Hf₄GaSi in I422 was studied in MACE-MPA-0 (machine-learned potential), where its lowest zone-centre optic mode frequency (negative when imaginary) equals 74.79 cm^-1.

Within DFT (r2SCAN), In₃AlPAs₃ in Pmm2 (at a pressure of 2 GPa) is found to have a mean atomic volume of 26 Å3/atom.

Mo₂C in P3̄1m was studied in DFT (r2SCAN), where its mean atomic volume equals 12 Å3/atom.

Within PET-OMat-S (machine-learned potential), Ba₂H₂BrCl₃ in Pm is found to have an E_f of -2.0 eV per atom.

SiC in P6₃/mmc was studied in DFT-PBEsol, where its E_f equals 0.4 eV per atom. As measured, SiC (phase not stated) has a formation enthalpy of -15 kcal/mol (298 K).

Within DFT (r2SCAN), La₂Co₅PtAl₄ in Cmmm (remark: doubtful: the cell and its end members may not have kept one structure) is found to have a LaPt₃Al₂–LaCo₃Al₂ mixing energy (P6/mmm endmembers as reference) of -11.30 meV/atom.

LuScSe₂ in R3̄m was studied in hybrid DFT (HSE06), where its density of states within about 0.2 eV of the Fermi energy equals 0.450 states/eV per atom and its Fermi-surface average of v_F equals 7.416 10⁵ m/s.

Within hybrid DFT (HSE06), Na2AuH5 in I4mm is found to have a calculated band gap E_g of 1.8 eV.

ordered ScGa₀.₅Al₁.₅ in R3̄m was studied in PET-MAD-S 1.6 (machine-learned potential), where its bulk elastic modulus equals 98 GPa.

Zr₂AuAg in Cmmm was studied in HSE03, where its calculated band gap E_g equals 0.0 eV.

Within hybrid DFT (HSE06), Ba₄Pd₄TeSe₃ in Imm2 is found to have a calculated band gap E_g of 0.4 eV.

Within WC, NbNiPd in I4mm is found to have a density of states within about 0.2 eV of the Fermi energy of 0.686 states/eV per atom and a Fermi-surface average of v_F of 3.164 10⁵ m/s.